Computed values

Compound  Symmetry  Theory  Remark  me* [m₀]
ScPb2TaO6  No. 38  DFT-r2SCAN  doubtful  0.83